Simulation summary

Calculations on a Mo substitutional on Hf (Mo_Hf) in monoclinic HfO2 [P2_1/c] (total magnetic moment 2 μB for q = 0 and 3 μB for q = -1) with DD-r²SCAN (remark: the host also self-traps holes; such values missed their lab check) yield an emission width at 0 K (hole capture at charge -1) of 0.52 eV.
With r2SCAN, we obtain for an Ag substitutional on Si (Ag_Si) in 4H-SiC (at the h site of Si, total magnetic moment 2 μ_B for q = -1 and 1 μ_B for q = -2) (remark: the spin is unsure; such values missed their lab check) an emission width at 0 K (electron capture at charge -1) of 0.32 eV and an emission width at 0 K (hole capture at charge -2) of 0.32 eV.